First-principles data

[r²SCAN+U] LaYMn2O6 [Pmc21]: ρ = 6.04 g/cm3, energy above the convex hull of competing phases = 17 meV per atom
[r²SCAN+U+rVV10] Zn2FeOCl5 [Pmm2]: ρ = 3.15 g/cm3, energy above the convex hull of competing phases = 28 meV per atom
[r²SCAN] Sr2AlOsO6 [Fm-3m]: ρ = 7.04 g/cm3, atomization energy per atom = 5.86 eV per atom
[r²SCAN+rVV10] ZrMo2O8 [C2/m]: ρ = 4.35 g/cm3, energy above the convex hull of competing phases = 26 meV per atom, atomization energy per atom = 6.25 eV per atom; vs observed: ZrMo2O8 (phase not stated): density = 3.9 g/cm³